Within r²SCAN, tetragonal barium tantalum oxide Ba2Ta5O9 (P4/mmm, #123) is found to have a net spin moment of 0.00 μ_B/atom.